Compound	System	Theory	Remark	Result
electron-induced loss of a singly charged chlorine cation from gas-phase NCl₃ leaving neutral NCl₂ and 2 free electrons	-	PBE0-D3(BJ)//ωB97X-D3(BJ)	not checked against measurements	thermochemical threshold energy at 0 K 14.33 eV
isolated neutral Kr–Ba atom pair	lowest electronic state found	scalar-relativistic r²SCAN	-	energy of the next electron configuration found above the lowest (3 Å apart) 0.43 eV; energy of the next electron configuration found above the lowest (3.25 Å apart) 0.43 eV; energy of the next electron configuration found above the lowest (3.5 Å apart) 0.44 eV; energy of the next electron configuration found above the lowest (3.75 Å apart) 0.44 eV; energy of the next electron configuration found above the lowest (4 Å apart) 0.45 eV